Simulation summary

* ruthenium (Ru) (P63/mmc), S interstitial (S_{i}), most favorable position, S 6-fold coordinated by Ru: r2SCAN minimum S-Ru distance 2.13 Å, shortest distance from S to any Ru site of the undistorted host lattice 1.89 Å